Task: estimate the r²SCAN result for interstitial H adjacent to a Nb vacancy defect (H_i–Vac_Nb) in NbAl3 (space group I4/mmm) (Al3Ti-type structure) (remark: not checked against measurements).
Answer: ΔEf relative to the most stable H site (Al-rich limit set by E_f = 0 for a native defect) 0.00 eV, ΔEf relative to the most stable H site (Nb-rich limit set by E_f = 0 for a native defect) 2.98 eV and ΔEf relative to the most stable H site (midpoint chemical potentials) 1.34 eV